monoclinic Sc$_6$Se$_3$Te$_2$O [#12] was studied in r2SCAN, where its mean distance from Te to its 6 nearest neighbours equals 2.968 Å and its mean distance from O to its 6 nearest neighbours equals 2.404 Å.
orthorhombic Pb$_3$CdTeS$_3$ [#47] was studied in r2SCAN, where its mean distance from Te to its 6 nearest neighbours equals 3.125 Å.
monoclinic Y$_6$Sb$_3$TeSe$_2$ [#12] was studied in r2SCAN, where its mean distance from Te to its 6 nearest neighbours equals 3.111 Å and its mean distance from Se to its 6 nearest neighbours equals 2.993 Å.
Within r2SCAN, monoclinic Y$_6$P$_3$Te$_2$S [#12] is found to have a mean distance from Te to its 6 nearest neighbours of 3.083 Å and a mean distance from S to its 6 nearest neighbours of 2.956 Å.